We ran rigid-ion Morse (force field) on the (100) surface of Li2ZrO3 (Cmmm) (4.2 Å film) and found that its surface energy is 1.40 J/m2.
We ran HSE06 hybrid DFT on orthorhombic YAgSi(001) (Pnma) (11.9 Å slab) (remark: doubtful: it includes the strain energy of another functional's geometry) and found that its surface energy is 1.60 J/m2.